monoclinic O2Zr in #14, pair made of a substitutional tantalum impurity at the zirconium site and a substitutional gallium impurity at the zirconium site, charge -1, spin 1/2, about C1 symmetry, nucleus: O with 1 Ga at 2.07 Å, 2 Zr at 2.17 to 2.42 Å and 1 Ta at 2.22 Å, 2.22 Å from the atom with the most spin by r²SCAN on HSE06 geometries => ¹⁷O quadrupole coupling constant -2.43 MHz, integrated spin magnetization in the atom's Voronoi volume 0.028 electrons
alpha-Al2O3 in #167, pair made of a substitutional nitrogen impurity at the oxygen site and a substitutional magnesium impurity at the aluminum site, charge -1, spin 1/2, about C1 symmetry, nucleus: O with 4 Al at 1.85 to 1.97 Å, 2.66 Å from the atom with the most spin by r²SCAN on HSE06 geometries => ¹⁷O quadrupole coupling constant 2.20 MHz, integrated spin magnetization in the atom's Voronoi volume 0.029 electrons
monoclinic HfO2 in P21/c, F on O's site next to Mg on Hf's site, charge 0, spin 1/2, on the O site with 3 Hf at a mean 2.08 Å, about C1 symmetry, nucleus: O with 3 Hf at 2.04 to 2.18 Å, 2.64 Å from the atom with the most spin by r²SCAN on HSE06 geometries (remark: this charge is never the stable one; the sign means little, as η is near 1) => ¹⁷O quadrupole coupling constant 1.43 MHz